Simulation summary

Calculations on LuCuIn(10-10) surface [P-62m, #189] (thickness t = 12.6 Å) with HSE06 (remark: doubtful: it includes the strain energy of another functional's geometry) yield a surface formation energy of 1.47 J/m^2.

Calculations on a neutral Cd interstitial in Cd6S5Se [P2/m] (48-atom cell, from the pure elements) with PBEsol yield a ΔEf of 1.29 eV.

With r2SCAN, we obtain for ordered Sc0.25In0.25Al0.5N(010) surface [C2/m, #12] (thickness t = 7.6 Å) a surface formation energy of 2.52 J/m^2.

With r2SCAN, we obtain for NaPrO2(001) surface [I41/amd, #141] (thickness t = 5.4 Å) a net spin moment of 0.50 μ_B/atom.

Calculations on Sn substituting for Al in In7AlAs3Sb5 [P3m1] (1 in 4) with r2SCAN yield a lattice constant a of 4.495 angstrom, a lattice constant c of 29.43 angstrom, a mean distance between the dopant and its 4 nearest neighbours of 2.798 angstrom and a relative change in mean atomic volume of 0.818 %.

Calculations on the (110) surface of FePt5Zn4 [P4/mmm] (7.9 Å film) with r2SCAN yield an average nearest-neighbor distance ⟨dNN⟩ of 2.609 angstrom, a slab thickness between the outermost nuclei of 6.296 angstrom and a smallest interatomic separation of 2.571 angstrom.

Calculations on KAg2VO4 [I-42m, #121] with r2SCAN+D3(BJ)-ATM yield an electron band mass of 1.16 m₀.

Calculations on the (11-20) surface of ScHfN [P3m1] (6.4 Å film) with HSE06 yield a density of states N(E) averaged over approximately EF ± 0.2 eV of 0.510 states/eV per atom.